Rb2ZrBi2 (Ibam)
functional: r2SCAN+rVV10
Zr–Bi nearest-neighbor distance: 2.88 Å
Rb–Bi nearest-neighbor distance: 3.72 Å

Al2AuCu3 (C2/m)
functional: r2SCAN meta-GGA
NN Cu–Cu separation: 2.45 Å
Cu–Al nearest-neighbor distance: 2.51 Å
Au–Al nearest-neighbor distance: 2.64 Å

YSeF (P4/nmm)
functional: r2SCAN meta-GGA
Y–F nearest-neighbor distance: 2.46 Å
Y–Se nearest-neighbor distance: 2.91 Å

Cu7Au3Ga4 (C2/m)
functional: r2SCAN meta-GGA
Cu–Ga nearest-neighbor distance: 2.45 Å
NN Cu–Cu separation: 2.48 Å
Cu–Au nearest-neighbor distance: 2.62 Å
Au–Ga nearest-neighbor distance: 2.68 Å

MgN2H6Cl2 (Imma)
functional: r2SCAN+rVV10
N–H nearest-neighbor distance: 1.02 Å
Mg–N nearest-neighbor distance: 2.14 Å
H–Cl nearest-neighbor distance: 2.52 Å

MnHgCl6 (R-3m)
functional: r2SCAN+U+rVV10
Mn–Cl nearest-neighbor distance: 2.30 Å
Hg–Cl nearest-neighbor distance: 2.67 Å

ZrPa8S17 (C2/m)
functional: r2SCAN meta-GGA
Zr–S nearest-neighbor distance: 2.47 Å
Pa–S nearest-neighbor distance: 2.72 Å

Zn3Pt4Sr2Si (P-4m2)
functional: r2SCAN meta-GGA
Pt–Si nearest-neighbor distance: 2.47 Å
Pt–Zn nearest-neighbor distance: 2.47 Å
Sr–Zn nearest-neighbor distance: 3.27 Å